Calculated properties

crystal  space group  method  result
orthorhombic PtVO$_4$  #65  HSE06  calculated minimum direct band gap 1.34 eV
orthorhombic BaMgSi  #62  r2SCAN+rVV10  total magnetic moment per atom 0.00 μ_B/atom
orthorhombic Ba$_{16}$Cu$_{32}$O$_{31}$Se  #44  HSE06  total magnetic moment per atom 0.00 μ_B/atom
hexagonal Fe$_6$Si$_2$B  #189  r2SCAN  volume per atom 10.7 Å3/atom